DFT results

When C8H10Sb2 (space group P21/c) is calculated with rVV10 (remark: without LO-TO splitting), the maximum zone-center phonon frequency (no LO-TO splitting) is 2965 cm⁻¹. We ran MACE-MPA-0 (machine-learned potential) on Pd4PtFeMn4 (space group P4mm) (remark: not the ground state; doubtful: it relaxed to a cell whose proportions differ from the given one's by over 8%; without LO-TO splitting) and found that its maximum zone-center phonon frequency (no LO-TO splitting) is 217 cm⁻¹. We ran HSE06 on ScMg2N (space group R-3m) (remark: without LO-TO splitting) and found that its maximum zone-center phonon frequency (no LO-TO splitting) is 487 cm⁻¹. When CdBe4Te5 (space group I-4m2) is calculated with GFN1-xTB (tight binding) (remark: without LO-TO splitting), the maximum zone-center phonon frequency (no LO-TO splitting) is 635 cm⁻¹. We ran PET-OMat-S (machine-learned potential) on Hf2Ba3S7 (space group I4/mmm) (remark: without LO-TO splitting) and found that its maximum zone-center phonon frequency (no LO-TO splitting) is 365 cm⁻¹. When C16H20S2 (space group P-1) (pressure: 2 GPa) is calculated with CHGNet 0.3.0+D3(BJ) (machine-learned potential) (remark: without LO-TO splitting), the maximum zone-center phonon frequency (no LO-TO splitting) is 3146 cm⁻¹. When C7H4I2Se (space group P21/m) is calculated with rVV10 (remark: without LO-TO splitting), the maximum zone-center phonon frequency (no LO-TO splitting) is 3082 cm⁻¹. When P2S2Se (space group Immm) is calculated with PET-OMat-S (machine-learned potential) (remark: without LO-TO splitting), the maximum zone-center phonon frequency (no LO-TO splitting) is 342 cm⁻¹.